First-principles data

ωB97M-V//ωB97X-D3(BJ) run on splitting of a free SiF2Cl molecule into neutral SiFCl and F fragments (remark: not checked against measurements) finished: bond dissociation energy (BDE) at 0 K = 4.39 eV
ωB97M-V//ωB97X-D3(BJ) run on the gas-phase dissociation IrF3(NH2) → IrF3 + NH2 (remark: not checked against measurements) finished: bond dissociation energy (BDE) at 0 K = 3.04 eV
ωB97M-V//ωB97X-D3(BJ) run on the gas-phase dissociation ZnCl(dmae) → ZnCl + dmae, dmae: 2-dimethylaminoethoxo (remark: not checked against measurements) finished: bond dissociation energy (BDE) at 0 K = 4.23 eV
B2GP-PLYP-D3(BJ)//ωB97X-D3(BJ) run on the gas-phase dissociation PhNMe2 → Ph + NMe2, parent molecule: N,N-dimethylaniline (remark: not checked against measurements) finished: bond dissociation energy (BDE) at 0 K = 3.99 eV
ωB97M-V//ωB97X-D3(BJ) run on splitting of a free GeOCl molecule into neutral GeO and Cl fragments (remark: not checked against measurements) finished: bond dissociation energy (BDE) at 0 K = 1.38 eV
B2GP-PLYP-D3(BJ)//ωB97X-D3(BJ) run on splitting of a free FeI(CO)3 molecule into neutral Fe(CO)3 and I fragments (remark: not checked against measurements; a ground state's spin is unsure; spin-contaminated) finished: bond dissociation energy (BDE) at 0 K = 2.61 eV
ωB97M-V//ωB97X-D3(BJ) run on the gas-phase dissociation Ru(EtCp)Et(CO)2 → Ru(EtCp)(CO)2 + C2H5 (remark: not checked against measurements) finished: bond dissociation energy (BDE) at 0 K = 2.20 eV
r2SCAN-D4//ωB97X-D3(BJ) run on splitting of a free CFClI molecule into neutral CClI and F fragments (remark: not checked against measurements) finished: bond dissociation energy (BDE) at 0 K = 4.44 eV
CCSD(T)//ωB97X-D3(BJ) run on the gas-phase dissociation BF2I → BFI + F (remark: not checked against measurements) finished: bond dissociation energy (BDE) at 0 K = 7.09 eV
PBE0-D3(BJ)//ωB97X-D3(BJ) run on dissociation of gaseous Co(OAc) into Co and OAc (remark: not checked against measurements) finished: bond dissociation energy (BDE) at 0 K = 3.61 eV
CCSD(T)//ωB97X-D3(BJ) run on splitting of a free SiFClBrI molecule into neutral SiFClBr and I fragments (remark: not checked against measurements) finished: bond dissociation energy (BDE) at 0 K = 3.12 eV
ωB97M-V//ωB97X-D3(BJ) run on the gas-phase dissociation CH2BrI → CHBrI + H (remark: not checked against measurements) finished: bond dissociation energy (BDE) at 0 K = 4.11 eV